DFT results

[WC] LaZrNi₄Ga₂ (P6̄m2), Fe_Ni (10-fold site), 25% Fe doping: density of states within about 0.4 eV of the Fermi level = 0.940 states/eV per atom, spin polarisation near the Fermi level = -26.00 %, net spin moment of the cell = 2.227 μB, largest spin moment on one atom = 2.327 μB
[HSE06 hybrid DFT] LaIrSbO (P4/nmm): density of states within about 0.4 eV of the Fermi level = 0.271 states/eV per atom
[r2SCAN meta-GGA] Ti₃Co₂Au₃ (P6̄2m), (101̄0)-oriented surface, thickness t = 11.8 Å: mean distance to the nearest neighbour = 2.507 Å, distance between the film's outermost nuclei = 10.30 Å, shortest distance between two atoms = 2.323 Å
[optB86b-vdW] V2WSi6 (C222), (001) surface, 6.4 Å film (remark: doubtful: it includes the strain energy of another functional's geometry): surface energy = 2.39 J/m²